According to hybrid DFT (HSE06), a substitutional arsenic impurity at the silicon site in La₂Ni₂GeSi (space group P4mm, no. 99) (1 in every 4 substituted) has a substitution energy of -1.08 eV.